compound  space group  system  functional  remark  result
NbWMoSe6  Cm  N substituting for Se (site 3 of 6), 1 in 18  GFN1-xTB (tight binding)  doubtful: it relaxed to a cell whose proportions differ from the given one's by over 8%  density of states N(E) averaged over approximately E<sub>F</sub> ± 0.4 eV 0.661 states/eV per atom
monoclinic MgGeNb<sub>2</sub>O<sub>8</sub>  Cm  neutral missing Nb atom (site 1 of 2), 36-atom supercell  vdW-DF-C09  -  calculated widest band gap in the vicinity of the Fermi level 2.182 eV; calculated gap between the highest occupied and lowest unoccupied levels 0.042 eV
MoB  C2/c  Mg substituting for Mo, 1 in 14  hybrid DFT (HSE06)  -  energy of substitution 1.18 eV
trigonal CdPb<sub>5</sub>S<sub>6</sub>  P-3m1  (10-10) face, slab thickness = 3.6 Å  MS-PBEl  doubtful: it includes the strain energy of another functional's geometry  surface energy γ 0.33 J m-2
Ti3Mo2Co  P4/mmm  neutral Ti vacancy (14-fold site), 24-atom cell, from the pure elements  DFT (PBEsol)  -  defect formation enthalpy ΔH<sub>f</sub> 3.64 eV
monoclinic BiCuBaSe<sub>3</sub>  P2<sub>1</sub>/m  (010) face, slab thickness = 6.2 Å  HSEsol  -  valence band maximum below the vacuum level 4.78 eV
tetragonal Co<sub>2</sub>BaSi<sub>2</sub>  I4/mmm  (101) face, slab thickness = 11.1 Å  DFT (r2SCAN)  -  WF 4.09 eV
tetragonal Ga<sub>5</sub>PtRh<sub>4</sub>  P4/mmm  (101) face, slab thickness = 8.6 Å  optB88-vdW  -  density of states N(E) averaged over approximately E<sub>F</sub> ± 0.2 eV 0.420 states/eV per atom
monoclinic Zn<sub>2</sub>CdSSe<sub>2</sub>  Cm  -  DFT (PBEsol)  -  average volume per atom 23.0 Å³ per atom
monoclinic Li<sub>6</sub>Pt  C2/m  -  DFT (PBEsol)  -  density of states N(E) averaged over approximately E<sub>F</sub> ± 0.4 eV 0.371 states/eV per atom
YScIrZn  F-43m  -  vdW-DF3-opt1  -  density of states N(E) averaged over approximately E<sub>F</sub> ± 0.2 eV 0.570 states/eV per atom; Fermi velocity averaged over the Fermi surface 5.333 10⁵ m/s
GaPt<sub>2</sub>Mg<sub>4</sub>Ge  -  (11-20)-cut slab, roughly 11 angstroms thick, using the ordered phase's crystallographic axes, outermost magnesium atoms replaced by silver  DFT (r2SCAN)  doubtful  density of states N(E) averaged over approximately E<sub>F</sub> ± 0.2 eV 0.458 states/eV per atom
tetragonal Mo<sub>4</sub>VSi<sub>3</sub>  I4/mcm  (101) face, slab thickness = 4.3 Å  hybrid DFT (HSE06)  doubtful: it includes the strain energy of another functional's geometry  surface energy γ 2.43 J m-2
BaCuGa2  Cmcm  -  PET-MAD-S 1.6 (machine-learned potential)  -  heat of formation -0.43 eV atom⁻¹
tetragonal CuAuPd<sub>4</sub>  P4/mmm  -  DFT (LDA)  -  calculated band-gap energy 0.00 eV
tetragonal NiPt<sub>2</sub>  I4<sub>1</sub>/amd  (001) face, slab thickness = 11.4 Å  MEAM (force field)  -  surface energy γ 2.15 J m-2
tetragonal Al<sub>4</sub>GaAg<sub>3</sub>La<sub>2</sub>  P-4m2  neutral missing Al atom (site 3 of 3), 30-atom supercell, referenced to the pure elements  hybrid DFT (HSE06)  doubtful: it includes the strain energy of another functional's geometry  defect formation enthalpy ΔH<sub>f</sub> 1.57 eV
A15 SnTa<sub>3</sub>  -  W substituting for Ta, on 1 of 24 sublattice sites  hybrid DFT (HSE06)  -  density of states N(E) averaged over approximately E<sub>F</sub> ± 0.4 eV 0.735 states/eV per atom
Nb5Ga4  P63/mcm  Si substituting for Ga (9-fold site), 1 in 16  DFT (r2SCAN)  -  length of lattice vector a 7.950 Å; c 5.430 Å; average bond length at the dopant site (9 nearest neighbors) 2.750 Å; per-atom volume change ΔV/V<sub>0</sub> -0.352 %
trigonal Sn<sub>5</sub>Cu<sub>2</sub>AgAu<sub>4</sub>  P3m1  neutral missing Cu atom (next to 3 Ag, 2 Au and 3 Sn), 36-atom supercell, referenced to the pure elements  DFT (r2SCAN)  -  defect formation enthalpy ΔH<sub>f</sub> 0.31 eV
trigonal Hf<sub>3</sub>S<sub>4</sub>Te<sub>2</sub>  P3m1  neutral missing Hf atom (site 1 of 3), 36-atom supercell, referenced to the pure elements  rVV10  doubtful: the cell, or its vacuum, may be too small for this result  defect formation enthalpy ΔH<sub>f</sub> 4.17 eV
triclinic Pd<sub>5</sub>Ti<sub>2</sub>  P-1  Zr substituting for Ti, on 1 of 8 sublattice sites  DFT (r2SCAN)  -  density of states N(E) averaged over approximately E<sub>F</sub> ± 0.4 eV 0.662 states/eV per atom
monoclinic Mn<sub>2</sub>VSe<sub>3</sub>  Pm  neutral missing Se atom (next to 2 Mn and 2 V), 24-atom supercell, referenced to the pure elements  r2SCAN+rVV10  doubtful: it includes the strain energy of another functional's geometry  defect formation enthalpy ΔH<sub>f</sub> 3.31 eV
tetragonal Cu<sub>2</sub>Pt<sub>9</sub>Ta  P4/mmm  Mo substituting for Ta, on 1 of 4 sublattice sites  HSE12  -  density of states N(E) averaged over approximately E<sub>F</sub> ± 0.4 eV 0.574 states/eV per atom